{"formula": "Hg3(SO4)2(OH)2·H2O", "sg": "C2/c", "xc": "r²SCAN+rVV10 shifted to the HSE06 gap", "onset of direct absorption at 1 per μm [eV]": 4.48, "calculated onset above band gap [eV]": 0.91, "onset of direct absorption at 10 per μm [eV]": 5.49, "direct absorption at 589 nm [per μm]": 0.00, "efficiency of an ideal solar cell 0.5 μm thick by direct absorption [%]": 0.0}
{"formula": "C2CeO6Rb", "sg": "C2/c, monoclinic", "xc": "r²SCAN+U shifted to the HSE06 gap", "onset of direct absorption at 1 per μm [eV]": 5.53, "calculated onset above band gap [eV]": 1.13, "onset of direct absorption at 10 per μm [eV]": 7.62, "direct absorption at 589 nm [per μm]": 0.00, "efficiency of an ideal solar cell 0.5 μm thick by direct absorption [%]": 0.0}
{"formula": "C11H12FIN4O3", "sg": "P1, triclinic", "xc": "r²SCAN+rVV10 shifted to the HSE06 gap", "onset of direct absorption at 1 per μm [eV]": 4.02, "calculated onset above band gap [eV]": 0.16, "onset of direct absorption at 10 per μm [eV]": 4.06, "direct absorption at 589 nm [per μm]": 0.00, "efficiency of an ideal solar cell 0.5 μm thick by direct absorption [%]": 0.0}
{"formula": "monoclinic Cl6Na3Y", "sg": "P21/c, monoclinic", "xc": "r²SCAN+rVV10 shifted to the HSE06 gap", "onset of direct absorption at 1 per μm [eV]": 6.76, "calculated onset above band gap [eV]": 0.09, "onset of direct absorption at 10 per μm [eV]": 6.82, "direct absorption at 589 nm [per μm]": 0.00, "efficiency of an ideal solar cell 0.5 μm thick by direct absorption [%]": 0.0}
{"formula": "Rb2CuCl4·2H2O", "sg": "P42/mnm, tetragonal", "xc": "r²SCAN shifted to the HSE06 gap", "onset of direct absorption at 1 per μm [eV]": 3.81, "calculated onset above band gap [eV]": 0.38, "onset of direct absorption at 10 per μm [eV]": 3.96, "direct absorption at 589 nm [per μm]": 0.00, "efficiency of an ideal solar cell 0.5 μm thick by direct absorption [%]": 0.2}
{"formula": "BeI3Rb", "sg": "C2/m, monoclinic", "xc": "r²SCAN+rVV10 shifted to the HSE06 gap", "onset of direct absorption at 1 per μm [eV]": 5.18, "calculated onset above band gap [eV]": 0.20, "onset of direct absorption at 10 per μm [eV]": 5.43, "direct absorption at 589 nm [per μm]": 0.00, "efficiency of an ideal solar cell 0.5 μm thick by direct absorption [%]": 0.0}
{"formula": "Cs2O12U3W", "sg": "C2/m, monoclinic", "xc": "r²SCAN+U shifted to the HSE06 gap", "onset of direct absorption at 1 per μm [eV]": 2.91, "calculated onset above band gap [eV]": 0.00, "onset of direct absorption at 10 per μm [eV]": 4.53, "direct absorption at 589 nm [per μm]": 0.00, "efficiency of an ideal solar cell 0.5 μm thick by direct absorption [%]": 0.6}
{"formula": "K2InCl5·H2O", "sg": "Pnma", "xc": "r²SCAN shifted to the HSE06 gap", "onset of direct absorption at 1 per μm [eV]": 5.40, "calculated onset above band gap [eV]": 0.32, "onset of direct absorption at 10 per μm [eV]": 5.97, "direct absorption at 589 nm [per μm]": 0.00, "efficiency of an ideal solar cell 0.5 μm thick by direct absorption [%]": 0.0}